DFT results

| crystal | symmetry | system | lab value | theory | remark | static dielectric constant κ |
|---|---|---|---|---|---|---|
| RbMgInCl6 | P312 | on the lattice of RbMgBiCl6 | - | PBEsol | - | 6.6 |
| Be6 O1 S5 | P31m, no. 157 | +0.8% isotropic strain within the (0001) plane | - | PBEsol | - | 8.0 |
| MgTe | P42/mnm | at 0.5 GPa | MgTe (β, wurtzite, P63mc) at ambient pressure: static permittivity = 6.1 | PBEsol | - | 7.6 |
| Ge1 Mg2 N4 Si1 | I$\bar{4}$, no. 82 | - | - | r2SCAN+D3(BJ) | - | 8.5 |
| Be1 Mg2 S3 | Cc, no. 9 | [010], [001] shear strain component = +4.5% | - | r²SCAN | - | 7.0 |
| Al4 As1 In1 P4 | R3m, no. 160 | -1% uniaxial strain parallel to [1$\bar{1}$00] | - | r²SCAN | - | 10.1 |
| O5 P1 Ta1 | P4/nmm, no. 129 | external pressure of 20 GPa | - | PBEsol | - | 14.3 |
| Al1 Cu2 O4 Sc1 | R$\bar{3}$m, no. 166 | SL with (m, n) = (1, 1) | - | PBEsol | - | 11.4 |
| Ga5 In2 N7 | I$\bar{4}$m2, no. 119 | - | - | PBEsol | doubtful | 12.2 |
| Cs2KNa3H4F2 | C2 | - | - | r²SCAN | - | 9.9 |
| α-V$_2$O$_5$ | - | [010], [100] shear strain component = +2.25% | unstrained V2O5 (Pmmn): static permittivity = 13.8 | PBEsol | - | 17.3 |
| Cu4 S3 Se5 Si2 Zn2 | P1, no. 1 | [001], [100] shear strain component = +6.75% | - | r²SCAN | doubtful | 9.7 |